[MACE-MPA-0 (machine-learned potential)] rhombohedral NbTiO4 (R-3m, No. 166): C44 = 138.0 GPa, Poisson's ratio (Voigt–Reuss–Hill average) = 0.380, longitudinal sound velocity vl (polycrystalline) = 7.548 km s⁻¹, S-wave velocity of the polycrystalline material = 3.316 km s⁻¹, Debye temperature from elastic constants = 514.0 K
[PBEsol] tetragonal RbBr2F (P4/mmm, No. 123): C44 = -0.18 GPa
[MACE-MPA-0 (machine-learned potential)] tetragonal CoLi2Se2 (P-4m2, No. 115) (remark: not the ground state): C44 = 8.31 GPa, Poisson's ratio (Voigt–Reuss–Hill average) = 0.310, longitudinal sound velocity vl (polycrystalline) = 3.411 km s⁻¹, S-wave velocity of the polycrystalline material = 1.790 km s⁻¹, Debye temperature from elastic constants = 219.0 K
[PBEsol] tetragonal ZrPbO3 (P4mm, No. 99), keeping the PbTiO3 lattice: C44 = 48.99 GPa, Poisson's ratio (Voigt–Reuss–Hill average) = 0.363, longitudinal sound velocity vl (polycrystalline) = 5.779 km s⁻¹, S-wave velocity of the polycrystalline material = 2.681 km s⁻¹, Debye temperature from elastic constants = 386.4 K